formula, space group, functional, result
Ti2Ta4Nb5, P-1, DFT (r2SCAN), interband ε2 (3 eV) 17; interband ε2 (5 eV) 19
SrNiZrS3, Cmcm, DFT (r2SCAN), interband ε2 (0.5 eV) 4.8; interband ε2 (0.75 eV) 4.6; interband ε2 (1 eV) 4.9; interband ε2 (1.25 eV) 4.7; interband ε2 (1.5 eV) 9.0; interband ε2 (2 eV) 12